DFT results

Q: What does DFT (PBEsol) give for MoMnCo2P2 [Pmn21]?
A: The ΔEf is -0.69 eV/atom.

Task: estimate the r2SCAN meta-GGA result for monoclinic TaNbAs3P [No. 8] (remark: doubtful: it includes the strain energy of another functional's geometry).
Answer: ΔEf -0.62 eV/atom

Task: estimate the DFT (PBE) result for monoclinic ordered PtGe0.5Si0.5 [No. 6] (remark: doubtful: it includes the strain energy of another functional's geometry).
Answer: ΔEf -0.55 eV/atom

Q: What does PBE+D3(BJ) give for a two-dimensional (2D) nanosheet of ordered SiAs0.5P0.5 (remark: doubtful: it includes the strain energy of another functional's geometry)?
A: The ΔEf is -0.02 eV/atom.

Task: estimate the MACE-MPA-0 (machine-learned potential) result for monoclinic SnGeSi2O8 [No. 5].
Answer: ΔEf -2.30 eV/atom

Task: estimate the DFT (PBEsol) result for triclinic Pd4AsP3Br4 [No. 1] (remark: doubtful: it includes the strain energy of another functional's geometry).
Answer: ΔEf -0.24 eV/atom

Q: What does r2SCAN meta-GGA give for AlB3N4 [P-43m]?
A: The ΔEf is -1.09 eV/atom.

Task: estimate the DFT (PBEsol) result for hexagonal KBa3 [No. 194].
Answer: ΔEf 0.11 eV/atom